Computed values

InGaAsSb (R3m), neutral Ga-site vacancy, 28-atom supercell, referenced to the pure elements / DFT (PBE) / E_form 1.97 eV
W2Se3Te (P3m1), neutral H interstitial, 24-atom supercell, referenced to the pure elements / DFT-LDA (remark: doubtful: it includes the strain energy of another functional's geometry) / E_form 0.87 eV
Hf2CN (R-3m), neutral C-site vacancy, 32-atom supercell, referenced to the pure elements / PET-OMAD-S (machine-learned potential) / E_form 2.07 eV
BaAgBi (P63/mmc), neutral H interstitial, 24-atom cell, from the pure elements / PET-OMat-S (machine-learned potential) / E_form 0.32 eV
ferrite (iron), neutral lattice vacancy, 32-atom supercell, referenced to the pure elements / MACE-MPA-0 (machine-learned potential) / E_form 2.20 eV [experimental value: Fe (α, Im-3m): vacancy formation energy = 1.6 eV (paramagnetic)]
Sn2GeSi (R3m), neutral Si-on-Ge antisite, 28-atom cell, from the pure elements / MACE-MPA-0 (machine-learned potential) / E_form 0.25 eV
CdZn3O4 (P3m1), neutral Zn-on-Cd antisite, 32-atom supercell, referenced to the pure elements / PBE+D3(BJ) (remark: doubtful: it includes the strain energy of another functional's geometry) / E_form -0.96 eV
β-GaS (P63/mmc), neutral Ga vacancy, 32-atom cell, Ga-rich / PBE+D3(BJ) (remark: doubtful) / E_form 3.54 eV
Cd2Zn2S3Se (P3m1), neutral Zn-site vacancy (next to 3 S and 1 Se), 32-atom supercell, referenced to the pure elements / DFT (PBEsol) (remark: doubtful) / E_form 3.25 eV
NaGaSe2 (I4/mcm), neutral Ga-site vacancy, 32-atom supercell, referenced to the pure elements / r2SCAN meta-GGA / E_form 4.65 eV
Sn2S3Se (Imm2), neutral Li interstitial, 24-atom supercell, referenced to the pure elements / PET-MAD-S 1.6+D3(BJ) (machine-learned potential) / E_form -2.22 eV
GeSb2Se2Te2 (R3m), neutral Ge-on-Sb antisite (next to 3 Sb and 3 Te), 28-atom supercell, referenced to the pure elements / rev-vdW-DF2 / E_form 0.12 eV